DFT results

crystal & space group & case & theory & volume [Å³ per atom] \\
\hline
trigonal ordered Li$_9$Sn$_{2.5}$Si$_{1.5}$ & P3m1, #156 & - & PBE & 18 \\
tetragonal MoFe$_2$Al & I4/mmm, #139 & -1.5% biaxial strain parallel to (001) & EAM (force field) & 14 \\